DFT results

compound, functional, remark, result
monolayer BiOCl on Au(111), r2SCAN+rVV10 with HSE06 band edges, "this method failed a lab check: a barrier's change between two contacts, against spectra", electron barrier height 0.02 eV
hexagonal WC(10-11) on top of CdSb-type ZnAs(010), r2SCAN+rVV10 with HSE06 band edges, this method failed a lab check: a barrier's change between two metals on one substrate, electron barrier height 0.75 eV; hole barrier height 0.16 eV
HfGe on AlGaSb2(001), r2SCAN with HSE06 band edges, this method failed its lab check, electron barrier height 0.44 eV; hole barrier height 0.41 eV
InAlAs2(110) with a VIr3 overlayer, r2SCAN with HSE06 band edges, this method failed its lab check, electron barrier height 0.55 eV; hole barrier height 0.81 eV
hexagonal Zr(0001) on top of CdSb-type ZnAs(001), r2SCAN+rVV10 with HSE06 band edges, this method failed a lab check: a barrier's change between two metals on one substrate, electron barrier height 0.63 eV; hole barrier height 0.28 eV
monoclinic NbAs2(20-1) on top of orthorhombic BiInO3(100), r2SCAN+rVV10 with HSE06 band edges, this method failed a lab check: a barrier's change between two metals on one substrate, electron barrier height 1.53 eV
a-AlNbO4/1L-WS2 heterojunction, r2SCAN with hybrid band edges, a learned potential made the glass; this method failed its lab check, CBO (AlNbO4 relative to WS2) 0.564 eV
tetragonal TiGa3(112) on top of orthorhombic BiVO4(010), r2SCAN+rVV10 with HSE06 band edges, this method failed a lab check: a barrier's change between two metals on one substrate, electron barrier height 0.20 eV